Simulation summary

WC predicts that a B substitutional on Ge in ordered Ge0.5SiSn0.5C [P3m1] (site fraction 1/4) has a density of states within about 0.4 eV of the Fermi level of 0.092 states/eV per atom. r²SCAN predicts that an As substitutional on S (site 2 of 3) in Mo1 S3 Se1 Ta1 [P3m1] (As doping level: 8.33%) (remark: doubtful: the cells may differ in a second way, such as a distortion that only some of them made, so their differences needn't come from the stated change) has a density of states within about 0.4 eV of the Fermi level of 0.410 states/eV per atom. r2SCAN+D3(BJ) predicts that SnGeSe4 [P-3m1] (remark: doubtful) has a density of states within about 0.4 eV of the Fermi level of 0.154 states/eV per atom. GGA-PBE gives Mn1 Te2 Zn1 [Pnnm] a density of states within about 0.4 eV of the Fermi level of 0.613 states/eV per atom, a spin polarisation near the Fermi level of -30.02 % and a largest spin moment on one atom of 3.383 μB. GGA-PBEsol predicts that Co3 Rh1 [P-6m2] has a density of states within about 0.4 eV of the Fermi level of 1.128 states/eV per atom, a spin polarisation near the Fermi level of -24.73 % and a largest spin moment on one atom of 1.718 μB. r2SCAN+D3(BJ)-ATM gives Ir1 O2 [Pa-3] a density of states within about 0.4 eV of the Fermi level of 0.614 states/eV per atom. GGA-PBEsol gives In substituting for Si (next to 4 Co, 2 Pt and 2 Si) in CoPtSi2 [Pmc21] (6.25% In) a density of states within about 0.4 eV of the Fermi level of 0.303 states/eV per atom. r²SCAN gives a neutral In vacancy (site 2 of 3) in In7Bi [P-6m2] (24-atom cell) a density of states within about 0.4 eV of the Fermi level of 0.498 states/eV per atom. revPBE gives a Hf substitutional on Zr in N3 Ti2 Zr1 [P-3m1] (site fraction 1/4) a density of states within about 0.4 eV of the Fermi level of 0.375 states/eV per atom. WC gives a P substitutional on Ge (next to 1 Pb and 3 Si) in Ge3 Pb1 Si2 [P3m1] (+0.75% biaxial strain in the (0001) plane (cubic {111}), 1 in 12 substituted) a density of states within about 0.4 eV of the Fermi level of 0.237 states/eV per atom. MS2 predicts that Pt6Au5Zn [P-6m2] has a density of states within about 0.4 eV of the Fermi level of 0.517 states/eV per atom. WC gives B2 Fe1 Ni1 [Amm2] a density of states within about 0.4 eV of the Fermi level of 0.425 states/eV per atom, a spin polarisation near the Fermi level of -2.40 % and a largest spin moment on one atom of 1.110 μB. GGA-PBE predicts that WCrGe2Si2 [Amm2] has a density of states within about 0.4 eV of the Fermi level of 0.246 states/eV per atom. GGA-PBE predicts that a C substitutional on N (site 4 of 5) in ordered Hf0.4Zr0.2Ti0.4N [Imm2] (C doping level: 20%) has a density of states within about 0.4 eV of the Fermi level of 0.355 states/eV per atom. revPBE predicts that Ga substituting for Si (next to 4 C) in Si2CGe [P3m1] (6.25% Ga) (remark: doubtful) has a density of states within about 0.4 eV of the Fermi level of 0.116 states/eV per atom. GGA-PBEsol predicts that an In substitutional on Sn (site 1 of 2) in Ag3 Cu3 Sn2 [Pmm2] (In doping level: 12.5%) has a density of states within about 0.4 eV of the Fermi level of 0.268 states/eV per atom. LAK gives C3 Hf1 Ta2 [P2/m] a density of states within about 0.4 eV of the Fermi level of 0.258 states/eV per atom. GGA-PBE gives a 2D form of Se4 Sn1 V1 (remark: doubtful: the average over energy may be far from the value at the Fermi level itself, and can even change the other way) a density of states within about 0.4 eV of the Fermi level of 0.491 states/eV per atom. DFT-LDA gives Ga1 Mn6 N2 Zn1 [Fm-3m] a density of states within about 0.4 eV of the Fermi level of 0.901 states/eV per atom, a spin polarisation near the Fermi level of -5.08 %, a largest spin moment on one atom of 0.912 μB and an energy of mixing from Mn3GaN and Mn3ZnN in the Pm-3m structure of -1.860 meV/atom. revPBE predicts that NbMoAlC [P-6m2] has a density of states within about 0.4 eV of the Fermi level of 0.473 states/eV per atom. PBE+D3(BJ) gives a neutral S vacancy defect (next to 3 Mo) in Mo1 S4 Ta1 [P-6m2] (24-atom supercell) a density of states within about 0.4 eV of the Fermi level of 0.438 states/eV per atom. GGA-PBEsol gives Pt1 Si4 Ti3 [Pm] a density of states within about 0.4 eV of the Fermi level of 0.609 states/eV per atom. GGA-PBE gives a Si substitutional on Ga in Ga1 Te1 [P-3m1] (site fraction 1/18) a density of states within about 0.4 eV of the Fermi level of 0.317 states/eV per atom. r2SCAN+SOC gives ordered W0.5Mo0.5OS [P-6m2] a density of states within about 0.4 eV of the Fermi level of 0.129 states/eV per atom. GGA-PBEsol gives Ir2 Mo1 Nb1 Si2 [Pmc2_1] a density of states within about 0.4 eV of the Fermi level of 0.548 states/eV per atom, a spin polarisation near the Fermi level of 2.39 % and a largest spin moment on one atom of 0.301 μB. GGA-PBEsol predicts that a neutral Cu vacancy in TiCuAl2 [P4/mmm] (32-atom cell) has a density of states within about 0.4 eV of the Fermi level of 0.497 states/eV per atom. GGA-PBEsol predicts that Mo2 Ru1 W3 [Amm2] has a density of states within about 0.4 eV of the Fermi level of 0.870 states/eV per atom. GGA-PBE predicts that Ba2FeNbO6 [Amm2] (remark: not the ground state) has a density of states within about 0.4 eV of the Fermi level of 0.197 states/eV per atom, a spin polarisation near the Fermi level of -43.08 % and a largest spin moment on one atom of 3.346 μB. DFT-LDA predicts that a sheet of ZrTiTe3Se has a density of states within about 0.4 eV of the Fermi level of 0.383 states/eV per atom. BLYP predicts that a Sn substitutional on Bi in Bi2 Cd1 Ge1 [P-4m2] (Sn doping level: 25%) has a density of states within about 0.4 eV of the Fermi level of 0.502 states/eV per atom. r²SCAN gives a neutral Ru vacancy defect (site 2 of 2) in MgZn2-type ZrRu2 (36-atom supercell) a density of states within about 0.4 eV of the Fermi level of 0.942 states/eV per atom. RPBE predicts that Al2 C4 Ta1 Ti5 [P3m1] has a density of states within about 0.4 eV of the Fermi level of 0.336 states/eV per atom.